First-principles data

When an O atom (bonded to 4 In; 3.27 Å from the defect) at interstitial H (charge -1; as a hydroxyl; nearest metals Ga at 2.6 Å, In at 2.7 Å, In at 2.7 Å, In at 2.8 Å and Ga at 3.0 Å) in amorphous InGaO_x (In/Ga = 2/1) is calculated with LAK on r2SCAN geometries (remark: such values missed their lab check; a learned potential made the glass; it may ionize in a larger cell; metals trap two of the electrons, and in HSE06 such forms are almost never as stable as charge +1), the C_Q (e²qQ/h) of ¹⁷O is -2.20 MHz.
When an O atom (bonded to 2 Ga and 1 Zn at 1.81 to 1.93 Å) in amorphous GaZnO_x (Ga/Zn = 1/1) (pristine, quenched model 3) is calculated with LAK on r2SCAN geometries (remark: such values missed their lab check; a learned potential made the glass), the C_Q (e²qQ/h) of ¹⁷O is 4.89 MHz.
When an O atom (bonded to 1 Ga and 3 Zn; 3.50 Å from the defect) at interstitial H (charge +1; as a hydroxyl; nearest metals Zn at 2.5 Å, Zn at 2.5 Å, Zn at 2.6 Å, Ga at 3.1 Å and In at 3.6 Å) in amorphous In-Ga-Zn oxide (In:Ga:Zn = 1:3:6) is calculated with r2SCAN (remark: such values missed their lab check; a learned potential made the glass; includes a lasting rearrangement of the glass), the C_Q (e²qQ/h) of ¹⁷O is 2.29 MHz and the asymmetry parameter of the nuclear quadrupole interaction is 0.74.
When an O atom (bonded to 2 In and 1 Ga; 2.86 Å from the defect) at an O vacancy holding one H (charge +1; as H on metal; the missing O was bonded to 4 In; nearest metals In at 2.0 Å, In at 2.2 Å, In at 2.2 Å, In at 2.3 Å and Ga at 3.3 Å) in amorphous indium gallium zinc oxide with an atomic ratio of In:Ga:Zn = 3:2:1 is calculated with HSE06 on r2SCAN geometries (remark: such values missed their lab check; a learned potential made the glass), the C_Q (e²qQ/h) of ¹⁷O is 5.45 MHz.
We ran r2SCAN with semicore states on an O atom (bonded to 3 Ga at 1.84 to 1.90 Å) (the higher in coupling of 2 such) in am-Ga₂O₃ (pristine, quenched model 6) (remark: such values missed their lab check; a learned potential made the glass) and found that its C_Q (e²qQ/h) of ¹⁷O is 5.25 MHz.
We ran LAK on r2SCAN geometries on an O atom (bonded to 3 In and 1 Zn at 1.97 to 2.21 Å) in amorphous In-Ga-Zn oxide (In:Ga:Zn = 3:1:1) (defect-free, quenched sample 7) (remark: such values missed their lab check; a learned potential made the glass) and found that its C_Q (e²qQ/h) of ¹⁷O is 2.51 MHz.
When an O atom (bonded to 3 In and 1 Zn; 2.62 Å from the defect) at interstitial H (charge -1; as a hydroxyl; nearest metals Zn at 2.5 Å, In at 2.5 Å, Zn at 2.5 Å, Zn at 2.6 Å and In at 2.7 Å) in amorphous indium gallium zinc oxide with an atomic ratio of In:Ga:Zn = 2:1:3 is calculated with LAK on r2SCAN geometries (remark: such values missed their lab check; a learned potential made the glass; it may ionize in a larger cell; metals trap two of the electrons, and in HSE06 such forms are almost never as stable as charge +1), the C_Q (e²qQ/h) of ¹⁷O is 1.75 MHz.
When an O atom (bonded to 1 In and 2 Ga at 1.90 to 2.26 Å) in amorphous InGaO_x (In/Ga = 1/5) (pristine, quenched model 4) is calculated with r2SCAN with semicore states (remark: such values missed their lab check; a learned potential made the glass), the C_Q (e²qQ/h) of ¹⁷O is 1.80 MHz.
We ran HSE06 on r2SCAN geometries on an O atom (bonded to 3 In; 3.18 Å from the defect) at an O vacancy with one H 3.3 Å away (charge -1; as H on metal; the missing O was bonded to 3 In; the metals nearest to the vacant site are In at 1.4 Å, In at 1.9 Å, In at 2.3 Å, In at 3.1 Å and In at 3.8 Å) in am-In₂O₃ (remark: such values missed their lab check; a learned potential made the glass; metals trap two of the electrons, and in HSE06 such forms are almost never as stable as charge +1) and found that its C_Q (e²qQ/h) of ¹⁷O is 4.75 MHz.
When an O atom (bonded to 3 In and 1 Zn; 3.39 Å from the defect) at an O vacancy with one H 3.5 Å away (charge -1; as H on metal; the missing O was bonded to 3 In and 1 Zn; the metals nearest to the vacant site are In at 1.9 Å, In at 2.2 Å, In at 2.2 Å, In at 2.4 Å and Zn at 2.9 Å) in amorphous indium gallium zinc oxide with an atomic ratio of In:Ga:Zn = 4:2:3 is calculated with LAK on r2SCAN geometries (remark: such values missed their lab check; a learned potential made the glass; it may ionize in a larger cell; metals trap two of the electrons, and in HSE06 such forms are almost never as stable as charge +1), the C_Q (e²qQ/h) of ¹⁷O is 0.76 MHz.
When an O atom (bonded to 2 In and 2 Ga; 2.58 Å from the defect) at an O vacancy (charge +2; the missing O was bonded to 1 In and 2 Ga; nearest metals Ga at 2.1 Å, Ga at 2.2 Å, In at 2.9 Å, In at 3.3 Å and Ga at 3.4 Å) in amorphous In-Ga oxide (In:Ga = 1:2) is calculated with r2SCAN (remark: such values missed their lab check; a learned potential made the glass), the C_Q (e²qQ/h) of ¹⁷O is 3.96 MHz and the asymmetry parameter of the nuclear quadrupole interaction is 0.81.
We ran HSE06 on r2SCAN geometries on an O atom (bonded to 3 In and 1 Ga; to 4 In without the defect; 3.84 Å from the defect) at an O vacancy with one H 2.5 Å away (charge -1; as H on metal; the missing O was bonded to 4 In; the metals nearest to the vacant site are In at 1.9 Å, In at 2.0 Å, In at 2.5 Å, In at 2.7 Å and Ga at 3.6 Å) in low-density non-crystalline InGaZnO₄ (mass density 5.53 g/cm³) (remark: such values missed their lab check; a learned potential made the glass; metals trap two of the electrons, and in HSE06 such forms are almost never as stable as charge +1; includes a lasting rearrangement of the glass) and found that its C_Q (e²qQ/h) of ¹⁷O is 2.22 MHz.
We ran HSE06 on r2SCAN geometries on an O atom (bonded to 3 In; 3.73 Å from the defect) at interstitial H (charge -1; as a hydroxyl; nearest metals In at 2.5 Å, In at 2.6 Å, In at 2.6 Å, In at 2.8 Å and In at 2.9 Å) in amorphous In-Zn oxide (In:Zn = 5:1) (remark: such values missed their lab check; a learned potential made the glass; it may ionize in a larger cell; metals trap two of the electrons, and in HSE06 such forms are almost never as stable as charge +1) and found that its C_Q (e²qQ/h) of ¹⁷O is 4.56 MHz.
We ran r2SCAN on an O atom (bonded to 4 In; to 3 In without the defect; 3.92 Å from the defect) at an O vacancy holding one H (charge +1; as H on metal; the missing O was bonded to 3 In; nearest metals In at 2.1 Å, In at 2.2 Å, In at 2.9 Å, In at 3.7 Å and In at 3.7 Å) in amorphous In-Ga-Zn oxide (In:Ga:Zn = 4:1:1) (remark: such values missed their lab check; a learned potential made the glass) and found that its C_Q (e²qQ/h) of ¹⁷O is -1.72 MHz and its asymmetry parameter of the nuclear quadrupole interaction is 0.83.
We ran r2SCAN with semicore states on an O atom (bonded to 2 In and 2 Zn at 2.04 to 2.22 Å) in amorphous InZnO_x (In/Zn = 1/1) (pristine, quenched model 5) (remark: such values missed their lab check; a learned potential made the glass) and found that its C_Q (e²qQ/h) of ¹⁷O is 1.71 MHz.
We ran r2SCAN on an O atom (bonded to 1 In and 2 Ga; to 2 In and 2 Ga without the defect; 2.82 Å from the defect) at an O vacancy holding two H (charge +2; as one H on metal and a hydroxyl; the missing O was bonded to 1 In and 2 Ga; nearest metals Ga at 1.8 Å, In at 2.2 Å, Ga at 2.5 Å, Ga at 3.4 Å and Ga at 3.8 Å) in amorphous indium gallium zinc oxide with an atomic ratio of In:Ga:Zn = 2:3:1 (remark: such values missed their lab check; a learned potential made the glass; the sign means little, as η is near 1) and found that its C_Q (e²qQ/h) of ¹⁷O is 5.23 MHz and its asymmetry parameter of the nuclear quadrupole interaction is 0.94.